r2SCAN predicts that RuRh5 (space group Cmmm) has a L* of 92, an a* of -1, a CIELAB b* of 3 and a C* value in CIELAB color space of 3.